{"compound": "a-In–Ga–Zn–O with cation ratio In:Ga:Zn = 4:2:3", "system": "O atom (bonded to 2 In and 1 Ga; 3.62 Å from the defect) at interstitial H (charge +1; as a hydroxyl; nearest metals Zn at 2.2 Å, Zn at 2.6 Å, In at 2.6 Å, In at 2.7 Å and In at 2.8 Å)", "method": "r²SCAN", "remark": "not checked against measurements; a learned potential made the glass; without the cell's charged background, about 0.2 eV higher per unit of positive charge; with the core hole its sign may differ", "initial-state O 1s binding-energy shift (relative to its element's mean in the defect-free film) [eV]": -0.05, "initial-state O 1s binding-energy shift (relative to the same atom without the defect) [eV]": -0.27}
{"compound": "an O vacancy with added F near the interface of amorphous HfO2 on amorphous InGa3Zn2O8", "system": "0.1 Å into the amorphous HfO2 from interface 2", "method": "HISS", "remark": "one site in one model; not checked against measurements", "binding energy (positive if bound) relative to a free F atom (charge +1 before and after) [eV]": 6.02}
{"compound": "Mo_Ru in Ru(10-10) (site depth 0.7 Å)", "method": "RPBE on rescaled rev-vdW-DF2 geometries", "remark": "the same calculation in rev-vdW-DF2 missed its lab check on pure metals", "substitution energy (Mo taken from solid Mo, Ru returned to solid Ru) [eV]": -0.42, "segregation energy (from the like site 4.6 Å deep, negative if this site is favored) [eV]": -0.17}
{"compound": "the third transition state in the aqueous cleavage of the Si-O bond of Si(OH)3-OPO(OH)2 (a cluster model of phosphosilicate glass) by water", "system": "3 further explicit waters, in pure water, associative path; at this point: Si-O breaks", "method": "B3LYP-D4/C-PCM", "Si-O distance (bond to the leaving group) [Å]": 2.186, "magnitude of the imaginary frequency [cm-1]": 134}